According to LDA, tetragonal CHN (at 0.5 GPa) has a cell volume per atom of 10 Å3/atom.